Compound	Case	Theory	Remark	Tellurium–silicon bond length [Å]	Tellurium–antimony bond length [Å]	Vertical distance above the highest heavy atom of the adsorbate-free surface [Å]
α-cristobalite SiO2(101) surface with 4.9 single silanol groups per nm²	Te atom (in C3H9ClSbSiTe; bonded to Si and Sb) of the adsorbed product of the step O-SbCl2* + Te(SiMe3)2 → O-SbCl(Te(SiMe3))* + SiMe3Cl (earlier: SbCl3 binds at O-H and loses Cl as HCl), adsorbed at a surface density of 0.61 × 10¹⁴ per cm²	r²SCAN+rVV10	the product may have lower forms	2.56	2.80	2.4